According to r2SCAN+U, rhombohedral ordered W0.5Mo0.5F3 (R-3) has a root-mean-square displacement of W along one axis at 298 K of 0.084 Å, a root-mean-square displacement of Mo along one axis at 298 K of 0.085 Å and a root-mean-square displacement of F along one axis at 298 K of 0.126 Å.
At the r2SCAN meta-GGA level, Co2PtS4 (Fd-3m) shows a root-mean-square displacement of Co along one axis at 298 K of 0.072 Å, a root-mean-square displacement of Pt along one axis at 298 K of 0.077 Å and a root-mean-square displacement of S along one axis at 298 K of 0.076 Å.
According to r2SCAN+rVV10, orthorhombic K2MnTe2 (Ibam) has a root-mean-square displacement of K along one axis at 298 K of 0.167 Å, a root-mean-square displacement of Mn along one axis at 298 K of 0.136 Å and a root-mean-square displacement of Te along one axis at 298 K of 0.148 Å.
According to r2SCAN meta-GGA, CaCu2Ge2 (I4/mmm) has a root-mean-square displacement of Ca along one axis at 298 K of 0.091 Å, a root-mean-square displacement of Cu along one axis at 298 K of 0.104 Å and a root-mean-square displacement of Ge along one axis at 298 K of 0.089 Å.